First-principles data

crystal; symmetry; case; functional; remark; result
Ta3Mo3C5N; P2, no. 3; -; r2SCAN; -; "average distance from N to its 6 nearest neighbors 2.227 Å; average distance from C to its 6 nearest neighbors 2.223 Å"
ordered Hg0.25Zn0.75Te(010) surface; Cm, no. 8; 8.7 Å thick film; HSE06; -; "average nearest-neighbor distance ⟨dNN⟩ 2.635 Å; geometric slab thickness excluding atomic radii 7.329 Å; minimum interatomic distance 2.598 Å"
ZrNbSn; I4/mmm, no. 139; Si(Sn) defect, 1/10 substitution; r²SCAN+rVV10; -; density of states within about 0.4 eV of the Fermi energy 0.551 states/eV per atom
RhTeBr; -; neutral Te-on-Br antisite in a sheet, 36-atom cell, from the pure elements; SevenNet-0 (machine-learned potential); doubtful; energy of formation 0.76 eV